Calculated properties

Ti substituting for V (site 2 of 2) in V3Mo8 [C2/m] (1 in 9) was studied in SOGGA11, where its mean density of states in a window of roughly ±0.4 eV centred on E_F equals 0.610 states/eV per atom.
A (100) film of Ti2C (about 10 Å thick, with Cr for the outermost Ti) was studied in HSE06, where its electron work function equals 3.93 eV.
Within PBEsol, a neutral Ca vacancy (8-fold site) in Ca5Ga2Al [Fmmm] (32-atom cell) is found to have a mean density of states in a window of roughly ±0.4 eV centred on E_F of 0.898 states/eV per atom.
The (100) surface of NbO4V [Cmm2] (film thickness 9.9 Å) was studied in r2SCAN (remark: doubtful: the cell isn't fully relaxed), where its surface energy per unit area equals 1.09 J m-2.
The (010) surface of AuBaSbTe3 [P2_1/m] (film thickness 4.4 Å) was studied in PBEsol, where its surface energy per unit area equals 0.33 J m-2.
A Mg(W) center in MoPt2-type Pt2W (1 in every 9 substituted) was studied in PET-MAD-S 1.6 (machine-learned potential), where its substitutional energy equals -0.72 eV.
Mg2Pd5Pt7Sc2 [I-42m] was studied in MACE-MPA-0 (machine-learned potential), where its aggregate shear-wave velocity V_S equals 2.165 km s⁻¹ and its Debye characteristic temperature from elastic data equals 286.5 K.
Within HSE06, a Pb(In) center (next to 4 P) in ordered InP0.75As0.25 [I2_12_12_1] (with 6.25% lead) is found to have a calculated widest DOS gap near the Fermi level E_F of 0.478 eV and a calculated electronic gap between occupied and empty levels of 0.000 eV.
Within r2SCAN, a neutral F interstitial in Rb4KF5 [Immm] (30-atom cell) is found to have a largest atomic shift in the host crystal of 0.344 Å.
A neutral v(O) center (site 2 of 3) in AlBiO6Sr2 [P2_1/c] (40-atom simulation cell) was studied in HSE06, where its calculated widest DOS gap near the Fermi level E_F equals 2.152 eV and its calculated electronic gap between occupied and empty levels equals 2.152 eV.
The (100) surface of Ca2Pd3 [P4/mbm] (film thickness 3.5 Å) was studied in r2SCAN, where its surface energy per unit area equals 1.00 J m-2.
Within PET-OMat-S (machine-learned potential), a Nb(Ti) center (next to 8 Pt, 2 Ta and 2 Ti) in Pt3TaTi2 [Imma] (1 in every 12 substituted) is found to have a substitutional energy of 0.53 eV.